Within TPSS, RuAl$_2$ in I4/mmm, No. 139 (under 5 GPa) is found to have a wavenumber of the lowest-lying optical phonon at the Brillouin zone centre (negative if imaginary) of 272.0 cm-1. Li$_2$AgSb in Cmcm, No. 63 was studied in PBE, where its wavenumber of the lowest-lying optical phonon at the Brillouin zone centre (negative if imaginary) equals 29.23 cm-1. MgZnO$_2$ in P3m1, No. 156 was studied in BLYP, where its wavenumber of the lowest-lying optical phonon at the Brillouin zone centre (negative if imaginary) equals 133.1 cm-1. A two-dimensional structure of Pt$_2$SeTe was studied in PET-OMat-S (machine-learned potential), where its wavenumber of the lowest-lying optical phonon at the Brillouin zone centre (negative if imaginary) equals 90.33 cm-1. Within r2SCAN, SiGe$_5$ in I$\bar{4}$m2, No. 119 is found to have a wavenumber of the lowest-lying optical phonon at the Brillouin zone centre (negative if imaginary) of 80.24 cm-1. LaYO$_3$ in P3m1, No. 156 ((10$\bar{1}$0) biaxial strain, ε$_∥$ = -1.5%, ε$_⊥$ = 0) was studied in PBEsol, where its wavenumber of the lowest-lying optical phonon at the Brillouin zone centre (negative if imaginary) equals 125.5 cm-1. Within optB88-vdW, a two-dimensional structure of ScSbSeTe$_2$ is found to have a wavenumber of the lowest-lying optical phonon at the Brillouin zone centre (negative if imaginary) of 46.66 cm-1. Pb$_3$P$_2$O$_8$ in C2, No. 5 was studied in PET-OMat-S (machine-learned potential), where its wavenumber of the lowest-lying optical phonon at the Brillouin zone centre (negative if imaginary) equals 53.53 cm-1.